Computed values

C2Lu2Re (space group Pnma) was studied in DFT (r2SCAN), where its D(EF) with spin-orbit interaction equals 0.32 per eV per atom.
BaNi2Sb2 (space group I4/mmm) was studied in DFT (r2SCAN), where its D(EF) with spin-orbit interaction equals 0.55 per eV per atom.
Within DFT (r2SCAN), Ca3In2Sn3 (space group Cmcm) is found to have a D(EF) with spin-orbit interaction of 0.52 per eV per atom.
Au8In3La3 (space group Immm) was studied in DFT (r2SCAN), where its D(EF) with spin-orbit interaction equals 0.49 per eV per atom.
Within DFT (r2SCAN), Ir7Sn6Ti4 (space group Im-3m) is found to have a D(EF) with spin-orbit interaction of 0.34 per eV per atom.
Ir2La4Pt (space group I-42d) was studied in DFT (r2SCAN), where its D(EF) with spin-orbit interaction equals 0.22 per eV per atom and its E_coh (SOC) equals 5.63 eV per atom.
Mn3V4W (space group P4/mmm) was studied in DFT (r2SCAN), where its D(EF) with spin-orbit interaction equals 0.43 per eV per atom and its E_coh (SOC) equals 4.64 eV per atom.
Within DFT (r2SCAN), HfRh (space group Pnma) is found to have a D(EF) with spin-orbit interaction of 0.38 per eV per atom and an E_coh (SOC) of 6.56 eV per atom.
Within DFT (r2SCAN), La2Cu2SnGe (space group P-6m2) is found to have a D(EF) with spin-orbit interaction of 0.25 per eV per atom.
Y2NiIrB2N2 (space group P-4m2) was studied in DFT (r2SCAN), where its D(EF) with spin-orbit interaction equals 0.33 per eV per atom and its E_coh (SOC) equals 6.43 eV per atom.
CuIr2Y3 (space group Pnma) was studied in DFT (r2SCAN), where its D(EF) with spin-orbit interaction equals 0.47 per eV per atom and its E_coh (SOC) equals 5.50 eV per atom.
Fe2NbPt8 (space group C2/m) was studied in DFT (r2SCAN), where its D(EF) with spin-orbit interaction equals 0.67 per eV per atom and its E_coh (SOC) equals 5.56 eV per atom.